* hydrogen-terminated Si(111) surface, reaction PH3(g) + H* → PH2* + H2(g) (exchange with a surface group; the two bonds swap partners) at a surface Si atom, 1.15 nm² supercell: transition-state theory on ωB97M-V//r²SCAN+rVV10 (remark: not checked against measurements) lg(r/s⁻¹) per free surface site, gas → TS, 1 Torr, 400 °C -14.3, lg(r/s⁻¹) per free surface site, gas → TS, 1 Torr, 600 °C -10.2, lg(r/s⁻¹) per free surface site, gas → TS, 1 Torr, 800 °C -7.6, lg(r/s⁻¹) per free surface site, gas → TS, 1 Torr, 1000 °C -5.8